First-principles data

[r2SCAN-D4//ωB97X-D3(BJ)] the gas-phase ion-pair formation e⁻ + ZnEt(OSiMe3) → Zn(OSiMe3)⁻ + C2H5⁺ + e⁻ (remark: not checked against measurements): thermochemical threshold energy at 0 K = 9.20 eV